| Compound | Symmetry | Method | Calculated band gap [eV] |
|---|---|---|---|
| rhombohedral CsCuF$_6$ | #148 | DFT-HSE06 | 2.87 |